DFT results

antimony-doped SiGe (F-43m) with a dopant concentration of 2.2×10²⁰ atoms/cm³ (0.926% of the silicon replaced), ordered alloy, periodically repeated neutral dopants, lattice constants fixed at the undoped r2SCAN values, no SOC | TASK on r2SCAN geometries (remark: not checked against measurements) | change in VBM energy due to doping, with the host atom cores as reference: -0.013 eV | VBM spectral weight: 100 % | VBM weight on Sb: 0.7 % | change in CBM energy due to doping, with the host atom cores as reference: -0.028 eV | CBM spectral weight: 99 % | fraction of the conduction band edge state on antimony: 1.8 %
F-43m GaAs with [Bi_As] = 1.4×10²¹ cm⁻³ (6.25% of As sites), without spin-orbit coupling, periodic arrangement of neutral dopant atoms, undoped bulk r2SCAN cell dimensions | TASK on r2SCAN geometries (remark: not checked against measurements) | change in VBM energy due to doping, with the host atom cores as reference: 0.167 eV | VBM spectral weight: 92 % | VBM weight on Bi: 12 % | change in CBM energy due to doping, with the host atom cores as reference: 0.041 eV | CBM spectral weight: 94 % | fraction of the conduction band edge state on bismuth: 1.8 %
ZnO (P63mc) with Al on 6.25% of the Zn sites (2.6×10²¹ cm⁻³), periodic array of neutral dopants, at the undoped r2SCAN lattice, no spin-orbit coupling | HSE06 on r2SCAN geometries (remark: not checked against measurements) | change in VBM energy due to doping, with the host atom cores as reference: -0.049 eV | VBM spectral weight: 76 % | VBM weight on Al: 0.1 % | change in CBM energy due to doping, with the host atom cores as reference: -0.349 eV | CBM spectral weight: 99 % | fraction of the conduction band edge state on aluminum: 2.5 %
nitrogen-doped SiGe (F-43m) with a dopant concentration of 3.7×10²⁰ atoms/cm³ (1.56% of the silicon replaced), ordered alloy, periodically repeated neutral dopants, lattice constants fixed at the undoped r2SCAN values, no SOC | DFT-r2SCAN (remark: not checked against measurements) | change in VBM energy due to doping, with the host atom cores as reference: -0.025 eV | VBM spectral weight: 96 % | VBM weight on N: 0.9 % | change in CBM energy due to doping, with the host atom cores as reference: 0.028 eV | CBM spectral weight: 84 % | fraction of the conduction band edge state on nitrogen: 1.4 %
4H-SiC (P63mc) with P on 6.25% of the Si sites (3.0×10²¹ cm⁻³), periodic array of neutral dopants, site beside 4 C (quasi-cubic), at the undoped r2SCAN lattice, site symmetry 3m, no spin-orbit coupling | TASK on r2SCAN geometries (remark: not checked against measurements; another form is close in energy, and other methods may prefer it) | change in VBM energy due to doping, with the host atom cores as reference: -0.081 eV | VBM spectral weight: 95 % | VBM weight on P: 1.0 % | change in CBM energy due to doping, with the host atom cores as reference: -0.176 eV | CBM spectral weight: 99 % | fraction of the conduction band edge state on phosphorus: 10 %
1.5×10²¹ cm⁻³ In-doped Si3Ge (P-4m2 host, Si-site dopant fraction 4.17%), ordered alloy, periodic array of neutral dopants, site beside 2 Si and 2 Ge, at the undoped r2SCAN lattice, site symmetry mm2, no spin-orbit coupling | TASK on r2SCAN geometries (remark: not checked against measurements; another form is close in energy, and other methods may prefer it) | change in VBM energy due to doping, with the host atom cores as reference: 0.304 eV | VBM spectral weight: 85 % | VBM weight on In: 8.8 % | change in CBM energy due to doping, with the host atom cores as reference: 0.093 eV | CBM spectral weight: 97 % | fraction of the conduction band edge state on indium: 2.3 %
nitrogen-doped SiGe (F-43m) with a dopant concentration of 8.7×10²⁰ atoms/cm³ (3.7% of the germanium replaced), ordered alloy phase, neutral dopant superlattice, r2SCAN cell parameters of the undoped host, 3m symmetry at the dopant, SOC excluded | TASK on r2SCAN geometries (remark: not checked against measurements; another form is close in energy, and other methods may prefer it) | change in VBM energy due to doping, with the host atom cores as reference: -0.061 eV | VBM spectral weight: 86 % | VBM weight on N: 1.7 % | energy of the minority-spin valence band edge relative to the majority-spin edge: -0.004 eV
B-doped β-Ga2O3 (C2/m, 4.17% of Ga sites substituted, 1.6×10²¹ cm⁻³), r2SCAN cell dimensions of the dopant-free crystal, periodic neutral dopants on 4-coordinate sites with O ligands, local point group m, spin-orbit effects excluded | LAK on r2SCAN geometries (remark: not checked against measurements; another form is close in energy, and other methods may prefer it) | change in VBM energy due to doping, with the host atom cores as reference: 0.035 eV | VBM spectral weight: 75 % | VBM weight on B: 0.0 % | change in CBM energy due to doping, with the host atom cores as reference: 0.021 eV | CBM spectral weight: 97 % | fraction of the conduction band edge state on boron: 0.7 %